Simulation summary

Crystal & System & Theory & Remark & Result \\
\hline
interstitial H near the interface of SiO2 on 4H-SiC(1-100) & 5.6 Å into the amorphous SiO2 from interface 2, bonded to 1 O at charge +1, bonded to 1 O at charge -1 & HSE06 & one site in one model; includes a wider rearrangement of the stack; its rebonding leaves an atom further out short of a bond; involves a charge that breaks a bond of the interface's own; the H stays a proton, with its electrons on the stack's own atoms; not converged with the cell's size; its depth differs with its charge; this method missed its lab check & transition level above valence band of 4H-SiC (+1/-1) 1.22 eV; transition level below conduction band of 4H-SiC (+1/-1) 1.91 eV; transition level above valence band of amorphous SiO2 (+1/-1) 3.57 eV; transition level below conduction band of amorphous SiO2 (+1/-1) 3.90 eV \\
interstitial C near the interface of Al2O3 on 4H-SiC(0001) & 3.6 Å into the 4H-SiC from interface 2, the C face, (000-1), of 4H-SiC against Al2O3, bonded to 1 C + 3 Si at charge +2, bonded to 1 C + 3 Si at charge -2 & TASK & one site in one model; a metastable level in HSE06; includes a wider rearrangement of the stack; not converged with the cell's size; the same calculation in HSE06 missed its lab check & transition level above valence band of 4H-SiC (+2/+1) 0.96 eV; transition level above valence band of 4H-SiC (+1/0) 0.62 eV \\